Simulation summary

Calculations on monoclinic C₄H₆CaN₆O₈P₂ in P2₁/c with r2SCAN+rVV10 shifted to the HSE06 gap yield a n (λ = 589 nm, E at 47° to a) of 1.60, an index of refraction along b at a wavelength of 589 nm of 1.60 and a RI at 589 nm (14° from the c axis) of 1.70.
Calculations on InAlP2Se8 in P222 with r2SCAN+rVV10 shifted to the HSE06 gap yield a refractive index n along [100] at λ = 589 nm of 2.54, an index of refraction along b at a wavelength of 589 nm of 2.54 and a refractive index along the c axis at 589 nm of 2.42.
With r2SCAN+rVV10 shifted to the HSE06 gap, we obtain for monoclinic Cs₂CeHo₂Se₆ in C2/m a refractive index at 589 nm normal to the ab plane of 2.28, a refractive index n along [100] at λ = 589 nm of 2.70 and an index of refraction along b at a wavelength of 589 nm of 2.71.
With r2SCAN+rVV10 shifted to the HSE06 gap, we obtain for rhombohedral Rb₄Ce₃DyS₈ in R3̄m a n(E ⊥ c) at 589 nm of 2.09 and a refractive index along the c axis at 589 nm of 1.98.
Calculations on triclinic CuC₃H₆S₃I in P1̄ with r2SCAN+rVV10 shifted to the HSE06 gap yield a n (λ = 589 nm, E at 22° to a) of 1.91, a refractive index at 589 nm in a direction 42° from the b axis of 2.18 and a RI at 589 nm (33° from the c axis) of 2.46.
Calculations on trigonal RbLiRuF₆ in P312 with r2SCAN shifted to the HSE06 gap yield a n(E ⊥ c) at 589 nm of 1.53 and a refractive index along the c axis at 589 nm of 1.51.
With r2SCAN shifted to the HSE06 gap, we obtain for trigonal AgPdIO₆ in P3̄1c a n(E ⊥ c) at 589 nm of 4.12 and a refractive index along the c axis at 589 nm of 3.87.
With r2SCAN shifted to the HSE06 gap, we obtain for monoclinic Ag₂ZrF₆ in C2/c a RI at 589 nm (25° from the c axis) of 1.68, an index of refraction along b at a wavelength of 589 nm of 1.69 and a n (λ = 589 nm, E at 29° to a) of 1.72.
Calculations on monoclinic Ag₃Co(NH₃)₂(CN)₆ in C2/c with r2SCAN+rVV10 shifted to the HSE06 gap yield a n (λ = 589 nm, E at 12° to a) of 1.75, an index of refraction along b at a wavelength of 589 nm of 1.78 and a RI at 589 nm (25° from the c axis) of 1.80.
Calculations on orthorhombic RbCeAuTe₃ in Cmcm with r2SCAN+rVV10 shifted to the HSE06 gap yield a refractive index n along [100] at λ = 589 nm of 3.18, an index of refraction along b at a wavelength of 589 nm of 3.01 and a refractive index along the c axis at 589 nm of 2.73.
With r2SCAN+U shifted to the HSE06 gap, we obtain for monoclinic BaUMoO₆ in C2/c a RI at 589 nm (9° from the c axis) of 1.99, an index of refraction along b at a wavelength of 589 nm of 2.33 and a refractive index (589 nm, nearly ⊥ bc plane) of 2.46.
Calculations on monoclinic Tl₂MnIn₂Cl₆ in C2/m with r2SCAN+U+rVV10 shifted to the HSE06 gap yield a RI at 589 nm (46° from the c axis) of 2.13, a n (λ = 589 nm, E at 31° to a) of 2.17 and an index of refraction along b at a wavelength of 589 nm of 2.30.
With r2SCAN+rVV10 shifted to the HSE06 gap, we obtain for monoclinic C₁₃H₁₄BrNO in P2₁ an index of refraction along b at a wavelength of 589 nm of 1.61, a refractive index (589 nm, nearly ⊥ bc plane) of 1.81 and a RI at 589 nm (6° from the c axis) of 1.96.
Calculations on CdZrBr6 in P-31c with r2SCAN+rVV10 shifted to the HSE06 gap yield a n(E ⊥ c) at 589 nm of 2.18 and a refractive index along the c axis at 589 nm of 2.13.
Calculations on C30H30ClNO6S in P1 with r2SCAN+rVV10 shifted to the HSE06 gap yield a n (λ = 589 nm, E at 45° to a) of 1.62, a refractive index at 589 nm in a direction 13° from the b axis of 1.77 and a RI at 589 nm (40° from the c axis) of 1.86.
With r2SCAN+U shifted to the HSE06 gap, we obtain for monoclinic Na₂UV₂O₆ in C2/m an index of refraction along b at a wavelength of 589 nm of 0.76, a refractive index at 589 nm normal to the ab plane of 1.89 and a refractive index n along [100] at λ = 589 nm of 2.21.